Computed values

vdW-DF3-opt2 predicts that Al substituting for Ge in Mo2GeSi3 (P4mm) (1 in 4) has a near-Fermi-level density of states (DOS, window half-width ≈ 0.4 eV) of 0.227 states/eV per atom.

PBEsol gives a neutral palladium monovacancy (11-fold site) in TiPd5Si (P4/mmm, no. 123) (28-atom simulation cell) a near-Fermi-level density of states (DOS, window half-width ≈ 0.4 eV) of 0.552 states/eV per atom.

PBEsol predicts that nickel at the cobalt position in B2 CoAl (1 in every 16 substituted) has a near-Fermi-level density of states (DOS, window half-width ≈ 0.4 eV) of 0.536 states/eV per atom.

r2SCAN predicts that Mg2Ag2BiSb (Imma) has a near-Fermi-level density of states (DOS, window half-width ≈ 0.4 eV) of 0.154 states/eV per atom.

HSE06 predicts that Ti substituting for Pb in PbO2 (Pnma) (1 in 8) has a near-Fermi-level density of states (DOS, window half-width ≈ 0.4 eV) of 0.022 states/eV per atom.

HSE12s predicts that Zr6N5 (C2/m, no. 12) has a near-Fermi-level density of states (DOS, window half-width ≈ 0.4 eV) of 0.328 states/eV per atom.

HISS gives PtAg2 (P2/m, no. 10) a near-Fermi-level density of states (DOS, window half-width ≈ 0.4 eV) of 0.272 states/eV per atom.

LDA gives a neutral antimony monovacancy in Zr6BiSb (Pm-3, no. 200) (32-atom simulation cell) a near-Fermi-level density of states (DOS, window half-width ≈ 0.4 eV) of 1.342 states/eV per atom.

PBEsol predicts that cadmium at the mercury position in Cu2HgSiSeTe3 (Cm, no. 8) (1 in every 4 substituted) has a near-Fermi-level density of states (DOS, window half-width ≈ 0.4 eV) of 0.096 states/eV per atom.

PBEsol predicts that GeSiC (I-4m2, no. 119) has a near-Fermi-level density of states (DOS, window half-width ≈ 0.4 eV) of 0.196 states/eV per atom.

r2SCAN gives gold at the platinum position in Pt2Te3 (R-3c, no. 167) (1 in every 12 substituted) a near-Fermi-level density of states (DOS, window half-width ≈ 0.4 eV) of 0.455 states/eV per atom.

PBEsol predicts that lead at the phosphorus position (site 4 of 5) in Nb8AsP7 (Amm2, no. 38) (1 in every 14 substituted) has a near-Fermi-level density of states (DOS, window half-width ≈ 0.4 eV) of 0.384 states/eV per atom.

r2SCAN+SOC gives La4Pt2Pd6Al7Ni (P-42m) (far pair) a near-Fermi-level density of states (DOS, window half-width ≈ 0.4 eV) of 0.661 states/eV per atom.

OFR2 gives Pd3NiSe8 (C2/m, no. 12) a near-Fermi-level density of states (DOS, window half-width ≈ 0.4 eV) of 0.410 states/eV per atom.

PBEsol gives germanium at the carbon position (site 3 of 8) in WSiC2 (R3m, no. 160) (12.5% Ge substitution) a near-Fermi-level density of states (DOS, window half-width ≈ 0.4 eV) of 0.444 states/eV per atom.

PBEsol predicts that Fe2Pt (I41/amd, no. 141) has a near-Fermi-level density of states (DOS, window half-width ≈ 0.4 eV) of 1.083 states/eV per atom, a spin polarization ratio near the Fermi energy of -32.84 % and a largest local spin magnetic moment μ_spin of 2.752 Bohr magnetons.

HSE06 predicts that Zr2AlC (Cmcm) has a near-Fermi-level density of states (DOS, window half-width ≈ 0.4 eV) of 0.279 states/eV per atom.

PBEsol predicts that a neutral yttrium-on-indium antisite (next to 6 Pd) in YPtPdIn (P-3m1, no. 164) (32-atom simulation cell) has a near-Fermi-level density of states (DOS, window half-width ≈ 0.4 eV) of 0.507 states/eV per atom.

r2SCAN gives Nb4Co3 (P6/mmm, no. 191) a near-Fermi-level density of states (DOS, window half-width ≈ 0.4 eV) of 1.010 states/eV per atom.

r2SCAN gives CaAg2IrF8 (P2/m, no. 10) a near-Fermi-level density of states (DOS, window half-width ≈ 0.4 eV) of 0.352 states/eV per atom, a spin polarization ratio near the Fermi energy of -49.95 % and a largest local spin magnetic moment μ_spin of 0.431 Bohr magnetons.

r2SCAN+rVV10+SOC predicts that Y3Co2Al9 (Immm, no. 71) has a near-Fermi-level density of states (DOS, window half-width ≈ 0.4 eV) of 0.386 states/eV per atom.

r2SCAN predicts that Mn substituting for Co in CoPt3 (P-6m2) (1 in 9) has a near-Fermi-level density of states (DOS, window half-width ≈ 0.4 eV) of 0.816 states/eV per atom, a spin polarization ratio near the Fermi energy of -23.87 % and a largest local spin magnetic moment μ_spin of 3.977 Bohr magnetons.

HSE06 gives Ti substituting for Zr in ZrNi2Si2 (I4/mmm) (1 in 5) a near-Fermi-level density of states (DOS, window half-width ≈ 0.4 eV) of 0.414 states/eV per atom.

PBEsol predicts that Ni substituting for Ir in SrRu2IrGa4 (R-3m) (1 in 4) has a near-Fermi-level density of states (DOS, window half-width ≈ 0.4 eV) of 0.519 states/eV per atom.